{"compound": "4H-silicon carbide", "system": "Si-on-C antisite defect adjacent to a Si-on-C antisite defect, 4H polytype, charge 0, Cs symmetry, local vibrational mode: the 2nd highest of 5, mainly a stretch of Si-Si, in a phonon gap", "method": "r2SCAN", "remark": "its lab check passed, but had no case like this", "Δω_harm (²⁸Si→³⁰Si at defect Si) [1/cm]": -6.8, "Δω_harm (²⁸Si → ³⁰Si, one nearby Si) [1/cm]": -9.7}